DFT results

crystal  case  functional  remark  most negative segregation energy among the sites, from the most stable site in bulk Ir (negative = attractive) [eV]
C at the (221)[1-10] Σ9 STGB of fcc Ir  1.13 solute atoms per nm²  PBEsol  the same calculation in r2SCAN missed its lab check  -1.71